First-principles data

According to PBEsol+SOC, Sn4Ni3Pd (space group Pm) has a N(E) within ~0.2 eV of E_F of 0.286 states/eV per atom.

At the LDA level, MoVTi2N4 (space group Cm) (+3.6% (010) biaxial strain, out-of-plane dimension fixed) shows a N(E) within ~0.2 eV of E_F of 0.471 states/eV per atom.

At the revPBE level, PbMgLi2 (space group Fm-3m) shows a N(E) within ~0.2 eV of E_F of 0.287 states/eV per atom and an average band velocity magnitude at E_F of 8.399 10⁵ m/s.

At the PBEsol level, Zn2SSe (space group R-3m) shows a N(E) within ~0.2 eV of E_F of 0.225 states/eV per atom and an average band velocity magnitude at E_F of 4.127 10⁵ m/s.

According to PBE+D2, NiSBr (space group Pmmn) has a N(E) within ~0.2 eV of E_F of 0.549 states/eV per atom.

At the r2SCAN+rVV10 level, monoclinic niobium ditelluride (space group C2/m) (ε_biax = -0.8% in the (001) plane) shows a N(E) within ~0.2 eV of E_F of 0.375 states/eV per atom.

According to MS2, PbSnBi2 (space group P3m1) (+1.5% biaxial strain in the (0001) plane) has a N(E) within ~0.2 eV of E_F of 0.299 states/eV per atom.

According to SCAN, AlCo2Ti (space group P4/mmm) (under uniaxial strain of -2.4% in the [001] direction, other dimensions fixed) has a N(E) within ~0.2 eV of E_F of 0.633 states/eV per atom and an average band velocity magnitude at E_F of 3.186 10⁵ m/s.